r2SCAN meta-GGA gives hexagonal indium titanium nitride (InTi4N3) (space group P63/mmc) a shear modulus G of 144 GPa and a Young's modulus E of 349 GPa.

r2SCAN meta-GGA predicts that tetragonal lithium neodymium antimonide (LiNdSb2) (space group P4/nmm) has a shear modulus G of 32 GPa and a Young's modulus E of 80 GPa.

r²SCAN+rVV10 predicts that orthorhombic platinum germanide (Pt2Ge3) (space group Pnma) has a shear modulus G of 66 GPa and a Young's modulus E of 172 GPa.

r2SCAN meta-GGA gives GdTe3 (space group Cmcm) a shear modulus G of 19 GPa and a Young's modulus E of 48 GPa.